compound & symmetry & system & method & remark & result \\
\hline
L12 Ag3In & - & (1 1 1)-oriented surface & r2SCAN & on (111), nearest to Ag & Ea(H2(g) dissociative adsorption, r2SCAN) 1.38 eV; H2 dissociation TS energy (r2SCAN) 1.38 eV \\
Y4GeN3 & P63/mmc & (21-30)-oriented surface & r2SCAN & on (21−30), with the saddle 0.18 eV below the gas & Ea(H2(g) dissociative adsorption, r2SCAN) 0 eV \\
Dy5Se4 & R-3m & (10-110)-oriented surface & r2SCAN & on (1 0 −1 10), with the saddle 0.14 eV below the gas & Ea(H2(g) dissociative adsorption, r2SCAN) 0 eV \\
Cu2SnSeS2 & Cmc21 & (0 1 0)-oriented surface & r2SCAN & on (010), next to Se and Sn & Ea(H2(g) dissociative adsorption, r2SCAN) 0.883 eV; H2 dissociation TS energy (r2SCAN) 0.88 eV; H2 dissociated-state energy with the fragments next to each other (r2SCAN meta-GGA) 0.11 eV \\